[PBE0] CsLiGeF₆ in P312: computed smallest direct gap = 9.268 eV
[HSE06+D3] C₄H₁₅B₁₁Br₆Si in P1̄: computed smallest direct gap = 4.958 eV
[DFT-HSE06] Pb₂Te₅ in C2/m: computed smallest direct gap = 1.188 eV
[r²SCAN+rVV10] CsRhS₂ in R3m: computed smallest direct gap = 1.532 eV
[HSE06+D3(BJ)] C₈H₄Cl₂N₂ in C2/c, at a pressure of 1 GPa: computed smallest direct gap = 3.440 eV, hole mass (harmonic mean over directions) = 1.573 m_e
[DFT-HSE06] wurtzite-derived Zn₂PN₃: computed smallest direct gap = 4.999 eV, hole mass (harmonic mean over directions) = 0.822 m_e
[r²SCAN0] CaWS₄ in P2/c: computed smallest direct gap = 2.264 eV
[r²SCAN+D3(BJ)] C₆H₁₂N₂PdS₄ in P1̄: computed smallest direct gap = 2.489 eV
[DFT-HSE06] Pd3ZnO6 in Cmmm, -1% uniaxial strain along [010]: computed smallest direct gap = 1.202 eV, median energy of the optical transitions = 4.710 eV, energy relative to the unstrained cell = 1.013 meV/atom, uniaxial stress, positive in tension = -2.825 GPa
[evGW@r²SCAN] Rb4HfSe4 in I-42m: computed smallest direct gap = 4.684 eV
[MS-PBEl] Na2HPSe4 in P1, on the lattice of Cu2HPSe4: computed smallest direct gap = 2.087 eV
[DFT-PBEsol] Zn₂SeO in P4̄m2: computed smallest direct gap = 0.398 eV
[rVV10] C6H7N3OS in P21/c, at 1 GPa: computed smallest direct gap = 2.165 eV
[DFT-HSE06] BaMg2P2O8 in P-3: computed smallest direct gap = 6.683 eV
[HSE06@PBE] KO₃Br in P2₁/m, same cell size and shape as KO₃Cl: computed smallest direct gap = 5.748 eV
[DSH] As₂O₃ in R3m: computed smallest direct gap = 6.167 eV [measured: As2O3 (monoclinic, P21/c): band gap 4.0 eV]
[DFT-PBEsol] CaZrSeO₆ in P312, +0.8% isotropic strain within the (112̄0) plane: computed smallest direct gap = 2.117 eV
[TASK] NbSI₂ in C2, same cell size and shape as NbSBr₂: computed smallest direct gap = 1.368 eV
[DFT-HSE06] In5Ga3P4As4 in R3m: computed smallest direct gap = 0.733 eV
[HSE12s] Sn₂NbVO₈F₂ in Cm: computed smallest direct gap = 5.259 eV
[DFT-HSE06] KAg₃ZrSe₂S₂ in Cmm2, biaxially strained by +3% in the (001) plane, cell otherwise fixed: computed smallest direct gap = 2.935 eV, hole mass (harmonic mean over directions) = 0.860 m_e, energy relative to the unstrained cell = 9.905 meV/atom, mean in-plane stress, positive in tension = 1.753 GPa
[r²SCAN0] Mg₂SnSe₄ in Cmc2₁: computed smallest direct gap = 2.139 eV
[DD-r²SCANH] Rb₂BaCd₂S₄ in C2/m, same cell size and shape as Cs₂BaCd₂S₄: computed smallest direct gap = 3.520 eV
[HSE06+D3] H₈TiN₂F₆ in P3̄m1, at a pressure of 2 GPa: computed smallest direct gap = 7.226 eV, median energy of the optical transitions = 14.91 eV